Compound & System & Method & Remark & Result \\
\hline
beta-silicon nitride & antisite N on the Si sublattice, charge -1, atom: N with 2 N at 1.34 to 1.37 Å, part of the defect & r2SCAN ΔSCF & such values missed their lab check & initial-state N 1s binding-energy shift with respect to the N site average in the pristine crystal 3.71 eV \\
Si$_3$N$_4$/Al$_{0.25}$Ga$_{0.75}$N (polar faces) & N atom (bonded to 1 H at 1.02 Å and 3 Si at 1.79 to 1.91 Å; 3.4 Å from the defect's centre; 3.2 Å into the amorphous Si3N4 from the interface at the metal face (0001) of Al0.25Ga0.75N) at an N vacancy (charge 0; spin moment 1 μB; 3.4 Å into the amorphous Si3N4 from the interface at the metal face (0001) of Al0.25Ga0.75N) in a stack & PBEsol ΔSCF on HSE06 geometries & atoms' shifts narrowly missed their lab check; one small model of the interface; includes this model's interface dipole & initial-state N 1s CLS vs. the mean line of the defect-free Al$_{0.25}$Ga$_{0.75}$N interior 1.41 eV; N 1s final-state shift vs. the average peak position in the interior of the pristine Al$_{0.25}$Ga$_{0.75}$N 0.84 eV \\